First-principles data

Compound & System & Theory & Remark & Reaction energy with the products still adsorbed and the surface annealed, referenced to the separated reactants [eV] \\
\hline
a-Al$_{2}$O$_{3}$ with an OH site density of 7.2 sites/nm² & reaction acetone → acetone* (bound by its C and its O, with one of the surface's OH pulled off it and onto the C in the product's settled form), 1.11 nm² cell & optB88-vdW//r2SCAN+rVV10 & not checked against measurements; one patch of a glass that a learned potential made; the slab has a lower form & -0.77 \\